Simulation summary

Crystal & Space group & Case & Method & Remark & ¹⁷⁷Hf principal hyperfine coupling constant (smallest in magnitude) [MHz] & Hafnium-177 hyperfine interaction tensor eigenvalue with the middle absolute value [MHz] & ¹⁷⁷Hf A-tensor eigenvalue of largest magnitude [MHz] \\
\hline
polar orthorhombic HfO2 & Pca21 & (La_Hf–Si_Hf) defect complex, charge 0, spin 1/2, about C1 symmetry, nucleus: Hf with 7 O at 2.05 to 2.23 Å, 2.23 Å from the atom with the most spin & HSE & a lower, rearranged state exists; the electron may be partly the host's own; the isotropic part lacks core polarization & -16.6 & -17.4 & -18.9 \\